DFT results

r²SCAN+U predicts that SrCu2O2 (space group I41/amd) has a shear modulus μ of 30 GPa and a modulus of elasticity of 82 GPa.
DFT (r2SCAN) gives magnesium metasilicate orthopyroxene a shear modulus μ of 79 GPa and a modulus of elasticity of 191 GPa. In the lab, it shows a shear modulus of 75.4 GPa (enstatite). In the lab, MgSiO3 (phase not stated) shows a Young's modulus of 90 GPa (ceramic).
r²SCAN+rVV10 predicts that rhombohedral ZnInNS (space group R3m) has a shear modulus μ of 40 GPa and a modulus of elasticity of 108 GPa.
DFT (r2SCAN) gives orthorhombic Ho₆Ni₂Ga (space group Immm) a shear modulus μ of 26 GPa and a modulus of elasticity of 70 GPa.
DFT (r2SCAN) predicts that UMnC2 (space group P4/nmm) has a shear modulus μ of 116.5 GPa and a modulus of elasticity of 274 GPa.
DFT (PBEsol) gives monoclinic PtPo₇O₁₆ (space group C2) a shear modulus μ of 57 GPa and a modulus of elasticity of 146 GPa.
DFT (r2SCAN) gives tetragonal CaLa₂Cu₂ZnSb₄ (space group I4̄2d) a shear modulus μ of 43 GPa and a modulus of elasticity of 105 GPa.
DFT (r2SCAN) gives rhombohedral Tl₄RuF₆ (space group R3̄c) a shear modulus μ of 6 GPa and a modulus of elasticity of 16 GPa.
DFT (r2SCAN) gives monoclinic Re₂B (space group C2/m) a shear modulus μ of 216 GPa and a modulus of elasticity of 546 GPa.
r²SCAN+U predicts that orthorhombic KMn₂FeO₆ (space group Cmcm) has a shear modulus μ of 35 GPa and a modulus of elasticity of 90 GPa.
r²SCAN+rVV10 predicts that InGaSe3 (space group P61) has a shear modulus μ of 18 GPa and a modulus of elasticity of 46 GPa.
r²SCAN+rVV10 predicts that triclinic MoO₃·H₂O (space group P1) has a shear modulus μ of 21 GPa and a modulus of elasticity of 53 GPa.
r²SCAN+U gives PbCu2WO6 (space group Cmcm) a shear modulus μ of 34 GPa and a modulus of elasticity of 89 GPa.
DFT (r2SCAN) predicts that rhombohedral Ga₇GeO₁₂ (space group R3̄) has a shear modulus μ of 68 GPa and a modulus of elasticity of 184 GPa.
DFT (r2SCAN) gives monoclinic BaSeO₃ (barium selenite) (space group Cc) a shear modulus μ of 16 GPa and a modulus of elasticity of 43 GPa.
r²SCAN+U predicts that trigonal Ni(BrO₃)₂ (nickel(II) bromate) (space group P3) has a shear modulus μ of 23 GPa and a modulus of elasticity of 56 GPa.
r²SCAN+U gives triclinic NiGe₂SiO₇ (space group P1) a shear modulus μ of 84 GPa and a modulus of elasticity of 216 GPa.
DFT (r2SCAN) predicts that tetragonal MgInAlGeAs₄ (space group I4̄) has a shear modulus μ of 33 GPa and a modulus of elasticity of 84 GPa.
r²SCAN+rVV10 gives cubic Ca₂AlGeO₆ (space group Fm3̄m) a shear modulus μ of 116 GPa and a modulus of elasticity of 291 GPa.
DFT (r2SCAN) predicts that tetragonal CsIO₃ (caesium iodate) (space group I4cm) has a shear modulus μ of 15 GPa and a modulus of elasticity of 36 GPa.
r²SCAN+rVV10 gives Sb2S5 (space group P21/c) a shear modulus μ of 10 GPa and a modulus of elasticity of 25 GPa.
DFT (r2SCAN) predicts that tetragonal Zn₂In₃Sn (space group P4̄m2) has a shear modulus μ of 10 GPa and a modulus of elasticity of 27 GPa.
r²SCAN+rVV10 gives chalcopyrite MgSnAs₂ a shear modulus μ of 25 GPa and a modulus of elasticity of 64 GPa.
r²SCAN+rVV10 predicts that orthorhombic TlCuHfTe₃ (space group Pnma) has a shear modulus μ of 17 GPa and a modulus of elasticity of 43 GPa.
DFT (r2SCAN) gives Ta3Re2B2 (space group Cmmm) a shear modulus μ of 202 GPa and a modulus of elasticity of 500 GPa.
DFT (r2SCAN) predicts that rhombohedral Mn₅Al₈ has a shear modulus μ of 68 GPa and a modulus of elasticity of 163 GPa.
DFT (r2SCAN) gives β-aluminium trifluoride a shear modulus μ of 67 GPa and a modulus of elasticity of 140 GPa.
DFT (r2SCAN) gives Mg7Sn2Bi2 (space group R-3m) a shear modulus μ of 23 GPa and a modulus of elasticity of 59 GPa.
DFT (r2SCAN) predicts that CmScRh2 (space group P4/mmm) has a shear modulus μ of 36 GPa and a modulus of elasticity of 100 GPa.
DFT (r2SCAN) predicts that cubic Rb₃KLi₂Fe₂F₁₂ (space group Pn3̄m) has a shear modulus μ of 25 GPa and a modulus of elasticity of 63 GPa.
DFT (r2SCAN) predicts that Mo2O5Cl2 (space group Cmc21) has a shear modulus μ of 12 GPa and a modulus of elasticity of 28 GPa.
r²SCAN+rVV10 gives orthorhombic MgSb (space group Pbca) a shear modulus μ of 20 GPa and a modulus of elasticity of 52 GPa.